B3N3TeZn (P-3), H in an interstitial position by the study of a defect (r2SCAN+rVV10, against HSE06's band edges) => formation energy of the defect with the Fermi level at mid-gap, under growth conditions that favour it 1.63 eV
ordered Mg0.75Zn0.25O (Cm), O vacancy by the study of a defect (r2SCAN, against HSE06's band edges) => formation energy of the defect with the Fermi level at mid-gap, under growth conditions that favour it 2.27 eV